First-principles data

We ran r2SCAN on SrCo2GeP (I4mm) and found that its density of states within about 0.4 eV of the Fermi energy is 0.549 states/eV per atom.

When a neutral interstitial N atom in ScCu$_4$Al (F-43m) (simulation box of 24 atoms) is calculated with PBEsol, the density of states within about 0.4 eV of the Fermi energy is 0.327 states/eV per atom.

We ran PBEsol on neutral Pd on the Ge site in La$_2$Pd$_5$Ge$_2$ (P4/mmm) (simulation box of 36 atoms) and found that its density of states within about 0.4 eV of the Fermi energy is 0.441 states/eV per atom.

When Mn on the Ir site in Y$_2$IrSi$_2$ (C2/m) (1 in every 6 substituted) is calculated with r2SCAN, the density of states within about 0.4 eV of the Fermi energy is 0.566 states/eV per atom.

We ran r²SCAN+SOC on La$_2$PdZn (P2$_1$/m) and found that its density of states within about 0.4 eV of the Fermi energy is 0.904 states/eV per atom.

We ran LDA on MnCo2InN (P2/m) (remark: not the ground state) and found that its density of states within about 0.4 eV of the Fermi energy is 1.162 states/eV per atom, its degree of spin polarisation around E$_F$ is -24.53 % and its highest spin moment of any atom is 2.048 μ_B.

We ran r2SCAN on Ru on the Co site (site 1 of 3) in Co$_3$NiAl$_3$ (R3m) (x_Ru = 8.33%) and found that its density of states within about 0.4 eV of the Fermi energy is 0.739 states/eV per atom, its degree of spin polarisation around E$_F$ is -52.38 % and its highest spin moment of any atom is 1.765 μ_B.

We ran r2SCAN on Sr3Ag11 (C2/m) and found that its density of states within about 0.4 eV of the Fermi energy is 0.320 states/eV per atom.

We ran r2SCAN on Sc$_3$Au$_2$Al$_2$Zn$_2$ (Cm) and found that its density of states within about 0.4 eV of the Fermi energy is 0.537 states/eV per atom.

When La3Pt9ZnB2 (P-3m1) is calculated with PBEsol, the density of states within about 0.4 eV of the Fermi energy is 0.237 states/eV per atom.

When a neutral Si vacancy (next to 2 Cu and 1 Si) in Ba$_3$Cu$_2$Si$_4$ (C2/m) (simulation box of 27 atoms) is calculated with PBEsol, the density of states within about 0.4 eV of the Fermi energy is 0.575 states/eV per atom.

When Ti$_2$S$_2$SeTe (Pm) is calculated with vdW-DF, the density of states within about 0.4 eV of the Fermi energy is 0.652 states/eV per atom.

When Sb on the Ag site in Zr$_2$AgSe$_4$ (I4$_1$/amd) (1 in every 4 substituted) is calculated with vdW-DF-C09, the density of states within about 0.4 eV of the Fermi energy is 0.580 states/eV per atom.

When Ti on the Sc site in Sc$_4$Ir$_7$Ge$_6$ (Im-3m) (1 in every 8 substituted) is calculated with PBEsol, the density of states within about 0.4 eV of the Fermi energy is 0.428 states/eV per atom.

We ran r2SCAN on a neutral Fe vacancy in BaFeRhAs2 (I-4m2) (25-atom cell) and found that its density of states within about 0.4 eV of the Fermi energy is 0.548 states/eV per atom.

When Zr$_2$Ta$_3$Si$_4$ (P2$_1$/c) is calculated with OFR2, the density of states within about 0.4 eV of the Fermi energy is 0.349 states/eV per atom.